Simulation summary

crystal; system; theory; remark; result
α-cristobalite SiO2(101) with 4.9 single silanols per nm²; "O atom (in C4H10AlO3; bonded to 2 O) of the adsorbed product of the step O-AlEt2* + O3 → O-AlEt(OOOEt)* (earlier: AlEt3 monomer binds at O-H and loses Et as C2H6), coverage 0.61 per nm²"; r2SCAN ΔSCF on r2SCAN+rVV10 geometries; "its lab check passed, but had no case like this; the product may have lower forms; less sure, as electrons probably drifted into a level that the hole pulls down"; "EB(O 1s) (adsorbate-free surface E_vac = 0, calibrated to one experimental line) 539.93 eV; O 1s chemical shift referenced to the substrate's own O 1s line 1.96 eV; ΔBE_final(O 1s) vs. substrate peak -0.45 eV"
bare m-HfO2(-111) surface; "O atom (bonded to C and Si, and to Hf of the surface; one of 3 alike) of intact adsorbed Si(OEt)4, surface coverage 0.76 nm⁻²"; r2SCAN ΔSCF on r2SCAN+rVV10 geometries; its lab check passed, but had no case like this; "EB(O 1s) (adsorbate-free surface E_vac = 0, calibrated to one experimental line) 537.83 eV; O 1s chemical shift referenced to the substrate's own O 1s line 2.34 eV; O 1s core-level shift excluding final-state screening, relative to the same line of the substrate 1.39 eV; ΔBE_final(O 1s) vs. substrate peak 0.95 eV"